Computed values

- face-centered cubic technetium, Ru_Tc, 1 in 27: PET-OMat-S (machine-learned potential) substitution energy 0.0 eV
- indium(II) telluride-I, Pb_In (4-fold site), 1 in 16: LDA (remark: doubtful: it includes the strain energy of another functional's geometry) substitution energy 0.7 eV
- GeSi4 (C2/m), Ga substituting for Ge, 1 in 6: PBE substitution energy 0.5 eV
- cubic Fe7Co (Im-3m, No. 229), Ru_Co, 1 in 4: PET-OMat-S (machine-learned potential) substitution energy 0.6 eV
- rock-salt TiC (Fm-3m), B substituting for C, 1 in 27: PBEsol (remark: doubtful: it includes the strain energy of another functional's geometry) substitution energy 1.1 eV
- hexagonal MoCrC2 (P6_3/mmc, No. 194), vanadium-on-Mo substitution, 1 in 8: LDA (remark: doubtful: it includes the strain energy of another functional's geometry) substitution energy -0.4 eV
- tetragonal gallium monoarsenide (GaAs) (I-4m2, No. 119), Te_As, under -3% of biaxial strain in the (001) plane, 1 in 16: MACE-MPA-0 (machine-learned potential) substitution energy 0.4 eV
- Ga (Cmce), Ge substituting for Ga, 1 in 32: PBE+D3 (remark: doubtful: it includes the strain energy of another functional's geometry) substitution energy 0.1 eV
- rhombohedral InAlO3 (R3c, No. 161), Zn_In, 1 in 8: PW91 (remark: doubtful: it includes the strain energy of another functional's geometry) substitution energy 1.9 eV
- Sn2CSi (P-4m2), Bi substituting for Sn, 1 in 16: LAK (remark: doubtful: it includes the strain energy of another functional's geometry) substitution energy 1.3 eV
- orthorhombic InGaAlSb3 (Pmm2, No. 25), Si_Sb (site 4 of 6), 1 in 12: MACE-MPA-0 (machine-learned potential) substitution energy 1.0 eV
- cubic Cu3AgI4 (P-43m, No. 215), Zn_Ag, 1 in 4: PET-OMat-S+D3(BJ) (machine-learned potential) substitution energy 0.5 eV